- Li2WO4-IV (space group C2/c): r2SCAN formation enthalpy -2.42 eV per atom; vs measured: Li2WO4 (R-3): formation enthalpy -1603 kJ/mol
- Fe2CoSn (space group F-43m): r2SCAN compression modulus 154 GPa
- HfMoO4 (space group P2/c), (110) surface: r2SCAN surface energy σ 1.25 J m-2
- Cu3SiO4 (space group P4/n): r2SCAN+U+rVV10 maximum local moment m_max 0.69 μ_B, saturation magnetization 0.00 T, energy by which FM order is favored over the best competing order -3 meV per magnetic atom
- TlPt2S3 (space group P-3m1): r2SCAN mean atomic volume 22.3 Å³/atom
- Hf2Mn (space group Fd-3m): r2SCAN formation enthalpy -0.06 eV per atom
- Ti3O2 (space group R-3c): the RPA on formation and cohesion (on r2SCAN's orbitals) RPA cohesive energy 5.92 eV per atom
- Fe2Pt (space group I4/mmm), (102) surface: r2SCAN work function Φ 4.51 eV
- hexagonal tricobalt nitride: r2SCAN mean atomic volume 9.7 Å³/atom
- Sc3Ni3Al (space group Cmcm), (011) surface, no spin: r2SCAN surface energy σ 1.61 J m-2
- Na2InCl5 (space group Cmcm): the RPA on the volume (on PBEsol's orbitals) equilibrium volume V0 within the random phase approximation (RPA) 28.13 Å³/atom
- Fe8Co2Ga (space group C2/m), (110) surface: r2SCAN work function Φ 3.84 eV